{"formula": "interstitial H near the interface of SiO2 on the polar faces of 4H-SiC (model 3)", "case": "3.1 Å into the amorphous SiO2 from interface 1, the Si face, (0001), of 4H-SiC against SiO2, bonded to 1 O at charge +1, bonded to 1 Si at charge -1", "xc": "HISS", "remark": "one site in one model; a metastable level in HSE06; its rebonding leaves an atom further out short of a bond; the defect moves or rebonds away from this site; its depth differs with its charge; the same calculation in HSE06 missed its lab check", "Et − Ev (+1/0), 4H-SiC [eV]": 2.55}